Computed values

crystal, space group, case, functional, result
Ga2InHf2N5, "R-3m, #166", -, SevenNet-l3i5 (machine-learned potential), average volume per atom 12.6 Å³/atom
δ-TiN, -, uniaxial strain ε = +1.5% along [001], PET-OMAD-S (machine-learned potential), energy relative to the unstrained structure 3.407 meV per atom; axial stress under uniaxial loading (tensile positive) 7.593 GPa